crystal & space group & system & method & result \\
\hline
orthorhombic AlBiO4 & Cmmm, #65 & neutral aluminum-on-bismuth antisite, 24-atom simulation cell & HSE06 & calculated largest spacing between adjacent energy levels near the Fermi level 2.472 eV; calculated HOMO-LUMO gap 1.195 eV; total spin moment m_s of the cell 2 Bohr magnetons; highest spin moment of any atom 0.716 Bohr magnetons \\
AuAgCuIn3 & C2/m & - & GAM & DOS near E_F (about ±0.4 eV) 0.338 states/eV per atom \\